| Compound | Symmetry | Functional | Remark | Magnetization M [Bohr magnetons per atom] |
|---|---|---|---|---|
| Y2O2Te | I4/mmm | r²SCAN | - | 0.00 |
| GeSi2O6 | C2 | HSE | - | 0.00 |
| Ba3O | R-3 | r²SCAN | the magnetic order is undecided | 0.49 |
| SrMg5O6 | C2/m | r²SCAN | - | 0.00 |
| BiScTe3 | R3m | r²SCAN | - | 0.00 |
| Ag2HgGeSe2S2 | C2 | HSE | - | 0.00 |
| chalcopyrite CdGeP2 | I-42d | HSEsol | - | 0.00 |
| Mg3Ag6Zn | P4mm | r²SCAN | - | 0.00 |
| CaLaFeTaO6 | Pc | r2SCAN+U | - | 0.00 |
| KAuO2 | Pmmm | r2SCAN+rVV10 | - | 0.00 |
| Sn2Te3 | R-3m | r²SCAN | - | 0.00 |
| ZrCuSiAs-type LaZnAsO | - | HSE | - | 0.00 |